crystal & space group & case & functional & result \\
\hline
LiCoAs & P4/nmm & neutral Li monovacancy (V$_{Li}$), 24-atom cell, from the pure elements & SevenNet-l3i5 (machine-learned potential) & E$_{f}$ 1.13 eV \\
gold (Au) & Fm$\bar{3}$m & - & rev-vdW-DF2 & DOS near E$_{F}$ (about ±0.4 eV) 0.319 states/eV per atom \\